Computed values

* orthorhombic tin monoselenide in Pnma, #62, p-type transport: HSE06 + spin-orbit coupling highest power factor over relaxation time (300 K) 11 ×10¹⁰ W/(m K² s), highest power factor over relaxation time (600 K) 27 ×10¹⁰ W/(m K² s), highest power factor over relaxation time (900 K) 43 ×10¹⁰ W/(m K² s)
* orthorhombic HgZnSe<sub>2</sub> in Pmn2<sub>1</sub>, #31, conduction-band electrons: HSE06 + spin-orbit coupling highest power factor over relaxation time (300 K) 1.1 ×10¹⁰ W/(m K² s), highest power factor over relaxation time (600 K) 3.1 ×10¹⁰ W/(m K² s), highest power factor over relaxation time (900 K) 5.5 ×10¹⁰ W/(m K² s)
* calcite-type aluminum orthoborate in R-3c, #167, conduction-band electrons: HSE06 + spin-orbit coupling highest power factor over relaxation time (300 K) 7.7 ×10¹⁰ W/(m K² s), highest power factor over relaxation time (600 K) 19 ×10¹⁰ W/(m K² s), highest power factor over relaxation time (900 K) 30 ×10¹⁰ W/(m K² s)
* clinopyroxene-type lithium metavanadate, conduction-band electrons: HSE06 + spin-orbit coupling (remark: The electrons are so heavy that they may hop rather than move in bands, which the calculation assumes) highest power factor over relaxation time (300 K) 8.6 ×10¹⁰ W/(m K² s), highest power factor over relaxation time (600 K) 12 ×10¹⁰ W/(m K² s), highest power factor over relaxation time (900 K) 13 ×10¹⁰ W/(m K² s)